When a B–O defect pair (B_{C}–O_{C}) in cubic diamond (carbon) (charge -2, spin 1/2, about C1 symmetry, nucleus: O with 1 C at 1.34 Å and 1 B at 1.44 Å, part of the defect, 1.99 Å from the atom with the most spin) is calculated with DD-PBE0 on HSE06 geometries, the isotropic part of the ¹⁷O hyperfine tensor is -82.9 MHz, the ¹⁷O anisotropic hfi parameter (A∥ − a)/2 is -19.4 MHz, the oxygen-17 quadrupole coupling constant (QCC) is -10.4 MHz and the ∫(ρ↑ − ρ↓) dV over the atom's Voronoi cell is 0.121 electrons.
When the reaction Mo(PhEt)2* → Mo(PhEt)* + PhEt* on Mo(321) precovered with 9.0 NH per nm² (1.67 nm² cell, PhEt: ethylbenzene) is calculated with harmonic transition-state theory on r2SCAN+rVV10//rev-vdW-DF2 (remark: the same calculation in rev-vdW-DF2 missed its lab check on clean surfaces' barriers; the saddle has no imaginary mode on a rigid slab; the layer rearranges into a higher form than its reference, and a lower one may exist; the search may have missed a lower arrangement of the layer; getting through the layer probably has a higher barrier; may be too fast, as any rise to the separated fragments isn't counted), the base-10 logarithm of the forward reaction rate constant in s⁻¹ at 200 °C is 13.0, the base-10 logarithm of the forward reaction rate constant in s⁻¹ at 300 °C is 13.1, the base-10 logarithm of the forward reaction rate constant in s⁻¹ at 400 °C is 13.1 and the log10(reaction probability per collision from the gas) at 300 °C, site blocking by the layer ignored is 0.0.
We ran transition-state theory on RPBE with PBEsol's prefactor on a single Na adatom on Hf(0001) (remark: the same calculation in r2SCAN+rVV10 missed its lab check on barriers; the slab's magnetism may be an artefact; only a scale, as the barrier is under 3 kT) and found that its rate constant k_hop(25 °C) per path, easiest direction is 6.4e+11 s⁻¹, its rate constant k_hop(100 °C) per path, easiest direction is 7e+11 s⁻¹, its rate constant k_hop(250 °C) per path, easiest direction is 7.8e+11 s⁻¹ and its rate constant k_hop(400 °C) per path, easiest direction is 8.3e+11 s⁻¹.
We ran HSE06 on r2SCAN geometries on an O atom (bonded to 2 In and 1 Ga; 3.50 Å from the defect) at an O vacancy (charge +2; the missing O was bonded to 2 Ga and 1 Zn; nearest metals Zn at 2.0 Å, Ga at 2.3 Å, Ga at 2.6 Å, In at 3.0 Å and Ga at 3.7 Å) in In-Ga-Zn oxide (amorphous, 1:4:1 metal atomic ratio) (remark: such values missed their lab check; a learned potential made the glass; includes a lasting rearrangement of the glass) and found that its ¹⁷O quadrupole coupling constant (C_Q) is 6.40 MHz.